compound & symmetry & method & colour CIELAB (L*) & colour CIELAB (a*) & colour CIELAB (b*) & colour CIELAB (C*) \\
\hline
In3Mg2Ca & P6_3/mmc, no. 194 & r2SCAN & 91 & 1 & 1 & 2 \\